| Compound | Space group | System | Functional | Remark | Result |
|---|---|---|---|---|---|
| thiourea (CH4N2S) | Pnma, orthorhombic | at p = 6 GPa | rVV10 | doubtful | harmonic average of the effective mass of holes over crystal directions 0.985 m₀ |
| ZrSiC2 | P3m1, trigonal | - | DFT (PBEsol) | - | harmonic average of the effective mass of holes over crystal directions 0.262 m₀ |
| Cd2Zn4SeTe5 | P3m1, trigonal | - | DFT-LDA | doubtful: the gap is so narrow that the bands may be inverted | harmonic average of the effective mass of holes over crystal directions 0.158 m₀ |
| MgScInSiO6 | R3 | - | r2SCAN meta-GGA | doubtful | harmonic average of the effective mass of holes over crystal directions 2.922 m₀ |
| NaBaLaBr6 | P3, trigonal | - | r2SCAN+D4 | doubtful | harmonic average of the effective mass of holes over crystal directions 1.900 m₀ |
| C20Br14N4 | P-1, triclinic | at p = 3 GPa | r2SCAN+D3(BJ) | doubtful | harmonic average of the effective mass of holes over crystal directions 1.752 m₀ |
| Sr2ZnO3 | P-3m1, trigonal | - | WC | doubtful | harmonic average of the effective mass of holes over crystal directions 1.290 m₀ |
| CuBSSe | Cc, monoclinic | (100) plane strained biaxially by +1.6%, remaining dimensions unchanged | DFT (PBEsol) | - | harmonic average of the effective mass of holes over crystal directions 0.364 m₀; median optical excitation energy 4.729 eV; energy difference ΔE with respect to the unstrained lattice 6.228 meV per atom; average in-plane stress (σxx + σyy)/2 (tensile > 0) 4.098 GPa |
| Sr2MgSe3 | P-3m1 | - | WC | - | harmonic average of the effective mass of holes over crystal directions 0.378 m₀ |
| InAl3BAs5 | Cm, monoclinic | - | r2SCAN meta-GGA | - | harmonic average of the effective mass of holes over crystal directions 0.216 m₀ |
| Ga3AlBN5 | R3m, rhombohedral | - | DFT (PBEsol) | - | harmonic average of the effective mass of holes over crystal directions 0.565 m₀ |
| C2H5N11O2 | P-1, triclinic | at p = 4.5 GPa | r2SCAN+D3(BJ)-ATM | doubtful | harmonic average of the effective mass of holes over crystal directions 7.108 m₀ |
| CsLiO2 | C2/c | - | DFT-LDA | - | harmonic average of the effective mass of holes over crystal directions 2.388 m₀ |
| Ga2SiO5 | Pnma | at 3 GPa | DFT (PBEsol) | - | harmonic average of the effective mass of holes over crystal directions 3.040 m₀ |
| KBaP | F-43m, cubic | - | SOGGA | doubtful | harmonic average of the effective mass of holes over crystal directions 1.186 m₀ |
| BeHgCdS3 | Imm2 | - | DFT-LDA | - | harmonic average of the effective mass of holes over crystal directions 0.258 m₀ |